Pd$_{2}$Tl$_{3}$ in P$\bar{3}$m1, no. 164, (10$\bar{1}$0)-plane biaxial strain: -2.4%, cell clamped out of plane / HSE06 (remark: without LO-TO splitting) / highest Γ-point phonon frequency 172 cm⁻¹
orthorhombic ruthenium diboride / PBEsol+DMFT / largest long-lived d-shell local moment in the paramagnetic state 0.000 Bohr magnetons / maximum instantaneous local moment of a d shell 1.504 Bohr magnetons / QP mass enhancement 1.071
InAl$_{2}$P$_{2}$Bi in I$\bar{4}$m2, no. 119 / LDA / E$_{f}$ -0.19 eV/atom
GaAl$_{2}$P$_{3}$ in P3m1, no. 156, under 4 GPa pressure / HSE06+BSE / index of refraction n at a wavelength of 589 nm accounting for electron-hole attraction 3.215
HfGeO4 in P-421m / r2SCAN (remark: without LO-TO splitting) / highest Γ-point phonon frequency 828 cm⁻¹
L12 ZrRh$_{3}$ / LDA (remark: without LO-TO splitting) / highest Γ-point phonon frequency 223 cm⁻¹
La2Cu2GeGa in P-6m2 / PBEsol / resistivity–mean free path product in the basal plane 14.44 10⁻¹⁶ Ω m² / c-axis resistivity scaling figure of merit (ρ$_{0λ}$) 23.05 10⁻¹⁶ Ω m² / polycrystalline Poisson's ratio ν (Hill average) 0.331 / longitudinal sound velocity v$_{l}$ (polycrystalline) 4.086 km s⁻¹ / transverse elastic wave velocity in the polycrystal 2.053 km s⁻¹ / Debye temperature from elastic constants 246.4 K
Ca2Sn3O8 in C2/m, at 15 GPa / LDA / theoretical smallest direct gap 3.385 eV
Au$_{3}$Cu$_{2}$Sn in R32, no. 155 / r2SCAN / c-axis resistivity scaling figure of merit (ρ$_{0λ}$) 10.87 10⁻¹⁶ Ω m²
Hg$_{5}$Se$_{2}$Te$_{3}$ in R3m, no. 160 / HSE06 / V/N 33.0 Å³ per atom
Cs$_{2}$KMoBrF$_{5}$ in I4mm, no. 107, (001)-plane biaxial strain: -1.5% / CHGNet 0.3.0+D3(BJ) (machine-learned potential) / V/N 23.1 Å³ per atom
MnHfBr$_{6}$ in R$\bar{3}$, no. 148 / HSE06 / E$_{f}$ -1.46 eV/atom
CsRb$_{2}$Br$_{3}$F$_{6}$ in C2/m, no. 12 / mBEEF / V/N 28.8 Å³ per atom
AlB3P3As in Pm / SevenNet-l3i5 (machine-learned potential) / V/N 14.0 Å³ per atom
SnHg$_{2}$ZnTe$_{4}$ in R3m, no. 160 / PET-OMat-S (machine-learned potential) (remark: without LO-TO splitting) / highest Γ-point phonon frequency 154 cm⁻¹
LaPdGe$_{2}$Sn in I4mm, no. 107 / HSE06 (remark: without LO-TO splitting) / highest Γ-point phonon frequency 219 cm⁻¹